Calculated properties

YScP2 (R-3m, rhombohedral) by SCAN+rVV10 => calculated band gap 0.0 eV
Sr2TeI2 (P-3m1, trigonal), +2% biaxial strain in the (0001) plane, other dimensions held by B1WC => calculated band gap 3.7 eV